First-principles data

compound, symmetry, method, formation energy [eV per atom]
MgGaAlS₄, "I-4, No. 82", r²SCAN, -1.2